Calculated properties

* Cr(100)/NbRu(101) interface: r2SCAN+rVV10 work of separation 3.58 J/m², shortest distance across 2.48 Å, contact potential -0.601 eV
* MgCl₂(0001)/Na₂PtO₂(001) interface: r2SCAN+rVV10 work of separation 0.278 J/m², shortest distance across 3.02 Å, interface dipole -0.118 eV
* hexagonal MoTe₂(0001)/Pd₃P₂S₈(0001) interface: r2SCAN+rVV10 work of separation 0.117 J/m², shortest distance across 3.63 Å, interface dipole -0.124 eV
* Fe₂B(101)/La₂O₂Se(011̄1) interface: r2SCAN+rVV10 (remark: this method failed a lab check: work of separation) work of separation 1.70 J/m²
* Li(111)/Tb(0001) interface: r2SCAN+rVV10 work of separation 1.35 J/m², shortest distance across 2.97 Å, contact potential -0.472 eV
* R-3m LiRhO2(10-14) on F-43m InP(110), fit 2: r2SCAN+rVV10 work of separation 1.44 J/m², shortest distance across 2.20 Å, interface dipole -0.213 eV
* InS(010)/Mg₄Nb₂O₉(0001) interface: r2SCAN+rVV10 work of separation 0.459 J/m², shortest distance across 2.55 Å, interface dipole 0.244 eV
* Zr₃AlN(010)/Hf₅Ge₃(101̄0) interface: r2SCAN+rVV10 work of separation 3.81 J/m², shortest distance across 2.87 Å, contact potential 0.272 eV
* R3c LiTaO3(11-20) on R-3c IrF3(11-20): r2SCAN+rVV10 work of separation 3.37 J/m², shortest distance across 1.87 Å, interface dipole -2.02 eV
* hexagonal C(0001)/BeSe(111)A interface, coincidence cell 2: r2SCAN+rVV10 (remark: this method failed a lab check: work of separation) work of separation 0.358 J/m²
* BaPdS₂(110)/CuGaSe₂(101) interface: r2SCAN+rVV10 work of separation 0.574 J/m², shortest distance across 2.20 Å, interface dipole -1.30 eV
* HoTl(110)/HgPo(110) interface, coincidence cell 2: r2SCAN+rVV10 work of separation 1.84 J/m², shortest distance across 3.02 Å, contact potential -1.05 eV
* CoF₂(100)/hexagonal MoTe₂(0001) interface: r2SCAN+rVV10 work of separation 0.303 J/m², shortest distance across 3.19 Å, interface dipole 0.300 eV
* P63mc GaN(10-10) on C2/c NdNbO4(110), fit 2: r2SCAN+rVV10 work of separation 1.42 J/m², shortest distance across 1.89 Å, interface dipole 1.89 eV
* Fdd2 Ba3P4(010) on F-43m GaAs(110): r2SCAN+rVV10 work of separation 0.879 J/m², shortest distance across 2.41 Å, interface dipole -1.44 eV
* Sb₂Se₃(100)/Bi₂In₄S₉(001) interface: r2SCAN+rVV10 work of separation 0.476 J/m², shortest distance across 2.84 Å, interface dipole -0.0490 eV